Computed values

Ru₄Rh₃ (P6₃/m, #176), Rh_Ru⁰ defect (next to 5 Rh and 7 Ru), in the ruthenium-rich limit, using a cell of 28 atoms / SevenNet-0 (machine-learned potential) / formation energy E_f -0.16 eV
K₃Au₃As₂ (R-3m, #166), V_K⁰ defect (18-fold site), supercell size: 32 atoms, reference: pure elements / DFT (r2SCAN) / formation energy E_f 2.09 eV
CrFeRh14 (P4/mmm), neutral Rh vacancy (site 2 of 5), 32-atom cell, from the pure elements / SevenNet-0 (machine-learned potential) / formation energy E_f 0.79 eV
MgPd₁₄In (P4/mmm, #123), V_Pd⁰ defect (site 2 of 5), supercell size: 32 atoms, reference: pure elements / DFT (PBEsol) / formation energy E_f 1.40 eV
Nb2WMoSe8 (P3m1), neutral Nb vacancy (site 2 of 2), 36-atom cell, from the pure elements / rev-vdW-DF2 (remark: doubtful: it includes the strain energy of another functional's geometry) / formation energy E_f 4.45 eV
VW₂Si₆ (C222, #21), v_V⁰ defect, supercell size: 36 atoms, reference: pure elements / hybrid DFT (HSE06) (remark: doubtful: it includes the strain energy of another functional's geometry) / formation energy E_f 3.38 eV
ordered GaP₀.₇₅Sb₀.₂₅ (P3m1, #156), V_P⁰ defect (site 1 of 3), supercell size: 32 atoms, reference: pure elements / DFT (r2SCAN) (remark: doubtful) / formation energy E_f 2.31 eV
NaSr₂LaS₄ (P2/m, #10), V_Sr⁰ defect (site 1 of 2), supercell size: 32 atoms, reference: pure elements / N12 (remark: doubtful: it includes the strain energy of another functional's geometry) / formation energy E_f 6.54 eV
UIrSn (P-62m, #189), Ir_U⁰ defect, supercell size: 27 atoms, reference: pure elements / DFT (PBEsol) / formation energy E_f 1.17 eV
Ba₂RhNi (R3m, #160), V_Ni⁰ defect, supercell size: 28 atoms, reference: pure elements / DFT (PBEsol) / formation energy E_f 1.05 eV
NbSi₇C₈ (P-4m2, #115), V_Nb⁰ defect, supercell size: 64 atoms, reference: pure elements / DFT (PBEsol) / formation energy E_f 3.02 eV
AuAg₇ (Fm-3m, #225), V_Au⁰ defect, in the gold-rich limit, using a cell of 32 atoms / hybrid DFT (HSE06) (remark: doubtful: it includes the strain energy of another functional's geometry) / formation energy E_f 1.16 eV
Sr₄Mg₃ (P6/mmm, #191), V_Sr⁰ defect (8-fold site), in the magnesium-rich limit, using a cell of 42 atoms / DFT (PBEsol) / formation energy E_f 0.69 eV
Na2GeHfSe4 (P2/m), neutral Hf-on-Na antisite (site 1 of 2), 32-atom cell, from the pure elements / hybrid DFT (HSE06) (remark: doubtful: it includes the strain energy of another functional's geometry) / formation energy E_f 1.90 eV
Ti₄Co₇Si₆ (Im-3m, #229), V_Si⁰ defect, supercell size: 34 atoms, reference: pure elements / DFT (PBEsol) / formation energy E_f 3.47 eV
Th3P4-type Pa₃As₄, Asᵢ⁰ defect, in the arsenic-rich limit, using a cell of 28 atoms / DFT (r2SCAN) / formation energy E_f 2.31 eV
YMn2Al5 (I4/mmm), neutral Y-on-Al antisite (12-fold site), 32-atom cell, from the pure elements / MACE-MPA-0 (machine-learned potential) / formation energy E_f 1.11 eV
Fe₂PdAl₂B₂ (Cmmm, #65), V_B⁰ defect, supercell size: 35 atoms, reference: pure elements / DFT (r2SCAN) (remark: doubtful: it includes the strain energy of another functional's geometry) / formation energy E_f 0.81 eV
BaMoSbO6 (P312), neutral Ba interstitial, 27-atom cell, from the pure elements / hybrid DFT (HSE06) (remark: doubtful: it includes the strain energy of another functional's geometry) / formation energy E_f 1.79 eV
CuZnCr₄S₈ (I-4m2, #119), V_S⁰ defect (next to 3 Cr and 1 Cu), supercell size: 28 atoms, reference: pure elements / DFT (PBEsol) / formation energy E_f 2.71 eV
SnGeSi4 (I-4m2), neutral Ge-on-Sn antisite, 30-atom cell, from the pure elements / DFT (PBEsol) / formation energy E_f -0.37 eV
Al4Ti3C6 (R-3m), neutral Ti vacancy (site 1 of 2), 52-atom cell, from the pure elements / hybrid DFT (HSE06) (remark: doubtful: it includes the strain energy of another functional's geometry) / formation energy E_f 9.93 eV
La₂Pt₅Zn₅ (Pmmm, #47), V_La⁰ defect (next to 10 Pt and 8 Zn), supercell size: 24 atoms, reference: pure elements / hybrid DFT (HSE06) (remark: doubtful: it includes the strain energy of another functional's geometry) / formation energy E_f 4.89 eV
HfZr2TiO8 (C2/m), neutral Hf-on-Zr antisite, 36-atom cell, from the pure elements / AM05 (remark: doubtful: it includes the strain energy of another functional's geometry) / formation energy E_f -0.34 eV